CoNiSi [Pnma, No. 62] was studied in r2SCAN meta-GGA, where its bulk modulus equals 236 GPa. Sr2Ag2Zn [C2/m, No. 12] was studied in r2SCAN meta-GGA, where its bulk modulus equals 37 GPa.